DFT results

Task: estimate the transition-state theory on r2SCAN+rVV10 result for trimethoxy(phenyl)silane adsorbed on amorphous SiO2 surface with an OH density of 4.1 nm⁻² (slab cell with a surface area of 1.45 nm²) (remark: not checked against measurements; one patch of a glass that a learned potential made; the slab has a lower form).
Answer: Arrhenius E_a for molecular desorption at 250 °C 1.35 eV, log10 A (s⁻¹), molecular desorption, 250 °C 20.0, log10[k_des,mol (s⁻¹)] at 150 °C 3.9, log10[k_des,mol (s⁻¹)] at 250 °C 7.0, log10[k_des,mol (s⁻¹)] at 350 °C 9.1 and log10[k_des,mol (s⁻¹)] at 450 °C 10.6

Task: estimate the rev-vdW-DF2 result for the band of the up-and-down vibration of H bonded to three Mo (mixed with the in-plane vibration of H bonded to three Mo; one mode per cell) at the reacting site after the step EtSH → SEt* + H* (EtSH dissociates at a bond to H) on adsorbate-free Mo(110) (A_cell = 1.1 nm²) (remark: such values missed their lab check in r2SCAN+rVV10; the product may have lower forms).
Answer: vibrational frequency in the harmonic approximation 1224 cm-1

Q: What does LAK give for Al2Ca3Ge2 in Immm, No. 71 (crystal structure from r²SCAN, cell edges a, b, c in order of increasing length)?
A: The Fermi velocity averaged over the Fermi surface is 5.30 ×10⁵ m/s.

Task: estimate the ωB97M-V//PBE0-D3(BJ) result for the gas-phase reaction ZnMe(NiPr2) → ZnHMe + iPrN=CMe2 (remark: not checked against measurements).
Answer: single-step barrier height in enthalpy at 298 K 163.8 kJ mol⁻¹, one-step activation free energy at 298 K and 1 bar 167 kJ mol⁻¹, one-step activation free energy at 500 K and 1 bar 167 kJ mol⁻¹ and one-step activation free energy at 700 K and 1 bar 168 kJ mol⁻¹